Calculated properties

formula & space group & system & method & result \\
\hline
CuAg$_5$(11$\bar{2}$1) surface & P$\bar{6}$2m & - & the study of adsorption in HSE06+D4 (starting from r2SCAN's structures) & adsorption energy E$_{ads}$ of CO calculated using HSE06 with the D4 dispersion correction -0.86 eV \\
SrCaLaCu$_2$ZnSi$_3$ & Ama2 & - & DFT-r2SCAN & ΔE$_f$ -0.53 eV/atom \\
NiIrSb$_2$(010) surface & Pnnm & sites: 1 & RPA, on RPBE's structures & RPA adsorption energy of H -0.46 eV \\
Ni$_4$OsPt$_{10}$Zn(101) surface & P4/mmm & - & DFT-r2SCAN & surface energy γ 1.80 J/m^2 \\
LuSc22MoSe24S24 & P1 & (010) surface & DFT-r2SCAN & surface energy γ 0.31 J/m^2 \\
Ag$_3$ZrO$_4$ & C2/m & - & DFT-r2SCAN & density ρ 6.33 g/cm3; ΔE vs. competing phases 70 meV/atom; cohesive energy 4.62 eV/atom \\
NiCr$_3$Ru$_4$(BO$_3$)$_8$ & R$\bar{3}$ & - & DFT-r2SCAN & B$_0$ 212 GPa \\
Ge2NbMo2Te5 & I-42m & neutral Mo vacancy, Mo-rich & r2SCAN+rVV10 & E$_{form}$ 2.23 eV \\
CaBe2Ge2-type PrNi$_2$As$_2$(112) surface & - & without spin polarization & DFT-r2SCAN & work function Φ 4.00 eV \\
Gd$_2$V$_2$O$_2$Se$_3$ & C2/m & - & DFT-r2SCAN & total magnetic moment per atom 0.00 μB per atom \\
RhAuGa3 & P3m1 & - & DFT-r2SCAN & B$_0$ 126 GPa \\
CsSc$_3$In$_2$Se$_6$ & P$\bar{1}$ & - & DFT-r2SCAN & G-modulus 15 GPa; modulus of elasticity in tension 38 GPa \\